When Pb replacing Sn ($\mathrm{Pb_{Sn}}$) (6-fold site) in trigonal Zr$_{10}$Sn$_7$ in P-31m, no. 162 (sublattice concentration 1/14) is calculated with LDA, the electronic density of states near the Fermi level (within about 0.4 eV) is 0.661 states/eV per atom.
When trigonal GaAlNAs in P3m1, no. 156 is calculated with LDA, the electronic density of states near the Fermi level (within about 0.4 eV) is 0.150 states/eV per atom.
We ran PBEsol on Cu replacing Ru ($\mathrm{Cu_{Ru}}$) in hexagonal ReRuB$_4$ in P-6m2, no. 187 (sublattice concentration 1/4) and found that its electronic density of states near the Fermi level (within about 0.4 eV) is 0.209 states/eV per atom.
When a neutral missing C atom ($\mathrm{V_{C}}$) (site 1 of 4) in trigonal TaSi$_3$C$_4$ in P3m1, no. 156 (cell size N$_{atoms}$ = 32) is calculated with PBEsol, the electronic density of states near the Fermi level (within about 0.4 eV) is 0.211 states/eV per atom.
When trigonal NbSi$_3$C$_4$ in P3m1, no. 156 is calculated with r2SCAN, the electronic density of states near the Fermi level (within about 0.4 eV) is 0.288 states/eV per atom.
When a neutral missing S atom ($\mathrm{V_{S}}$) (site 6 of 8) in trigonal Zr$_2$WMoS$_8$ in P3m1, no. 156 (cell size N$_{atoms}$ = 36) is calculated with GFN1-xTB (tight binding) (remark: doubtful: it relaxed to a cell whose proportions differ from the given one's by over 8%), the electronic density of states near the Fermi level (within about 0.4 eV) is 0.367 states/eV per atom.
When HfTi3N4 in R-3m is calculated with LDA, the electronic density of states near the Fermi level (within about 0.4 eV) is 0.394 states/eV per atom.
When Pt replacing Ir ($\mathrm{Pt_{Ir}}$) (site 1 of 2) in orthorhombic ZrMoIr$_2$Si$_2$ in Pmn2$_1$, no. 31 (sublattice concentration 1/8) is calculated with PBEsol, the electronic density of states near the Fermi level (within about 0.4 eV) is 0.545 states/eV per atom.
When rhombohedral RuPt in R-3m, no. 166 ((0001) biaxial strain ε = +1% (a {111} plane of the underlying cubic structure)) is calculated with r2SCAN, the electronic density of states near the Fermi level (within about 0.4 eV) is 1.250 states/eV per atom.
When a neutral Yb vacancy in YbC6 in P63/mmc (56-atom cell) is calculated with r2SCAN, the electronic density of states near the Fermi level (within about 0.4 eV) is 0.292 states/eV per atom.
When tetragonal BaPd$_2$As$_2$ in P4/mmm, no. 123 is calculated with LAK, the electronic density of states near the Fermi level (within about 0.4 eV) is 0.434 states/eV per atom.
When hexagonal InAl$_3$C$_3$ in P-6m2, no. 187 is calculated with vdW-DF-C09, the electronic density of states near the Fermi level (within about 0.4 eV) is 0.258 states/eV per atom.
When Sn3Si5 in P1 is calculated with PBEsol, the electronic density of states near the Fermi level (within about 0.4 eV) is 0.176 states/eV per atom.
When a neutral missing Al atom ($\mathrm{V_{Al}}$) (next to 8 Al and 4 W) in tetragonal NbWAl$_6$ in P4/mmm, no. 123 (cell size N$_{atoms}$ = 32) is calculated with optB88-vdW (remark: doubtful), the electronic density of states near the Fermi level (within about 0.4 eV) is 0.152 states/eV per atom.
When a neutral missing Si atom ($\mathrm{V_{Si}}$) (next to 2 Ge, 3 Mo, 3 Si and 2 W) in orthorhombic W$_2$MoGe$_2$Si$_4$ in Fmm2, no. 42 (cell size N$_{atoms}$ = 27) is calculated with optB86b-vdW, the electronic density of states near the Fermi level (within about 0.4 eV) is 0.365 states/eV per atom.
When tetragonal SrNbO$_3$ in P4/mbm, no. 127 is calculated with PBE, the electronic density of states near the Fermi level (within about 0.4 eV) is 0.240 states/eV per atom.
We ran LDA on a neutral C interstitial defect ($\mathrm{C_{i}}$) in cubic BaAl$_2$ in Fd-3m, no. 227 (cell size N$_{atoms}$ = 24) and found that its electronic density of states near the Fermi level (within about 0.4 eV) is 0.451 states/eV per atom.
When Hf2CSi in Imm2 is calculated with SCAN, the electronic density of states near the Fermi level (within about 0.4 eV) is 0.624 states/eV per atom.
We ran PBEsol on Pb substituting for Ga in Li2AuGa in F-43m (12.5% Pb) and found that its electronic density of states near the Fermi level (within about 0.4 eV) is 0.302 states/eV per atom.
We ran PW91 on P replacing As ($\mathrm{P_{As}}$) in tetragonal BaNi$_2$As$_2$ in I4/mmm, no. 139 (doped with 25% phosphorus) and found that its electronic density of states near the Fermi level (within about 0.4 eV) is 0.689 states/eV per atom.
When Br replacing Se ($\mathrm{Br_{Se}}$) in a sheet of NbSSe (doped with 14.3% bromine) is calculated with PBE (remark: doubtful), the electronic density of states near the Fermi level (within about 0.4 eV) is 0.627 states/eV per atom.
We ran PBEsol on rock-salt GeC in Fm-3m, no. 225 and found that its electronic density of states near the Fermi level (within about 0.4 eV) is 0.349 states/eV per atom.
We ran r2SCAN+D3(BJ) on Al replacing Si ($\mathrm{Al_{Si}}$) (site 1 of 2) in monoclinic La$_2$Pt$_3$AuSi$_4$ in C2, no. 5 (sublattice concentration 1/12) and found that its electronic density of states near the Fermi level (within about 0.4 eV) is 0.370 states/eV per atom.
We ran PBE on a neutral missing Si atom ($\mathrm{V_{Si}}$) (site 2 of 2) in orthorhombic NbTi$_3$Si$_4$ in Pmmm, no. 47 (cell size N$_{atoms}$ = 32) and found that its electronic density of states near the Fermi level (within about 0.4 eV) is 0.686 states/eV per atom.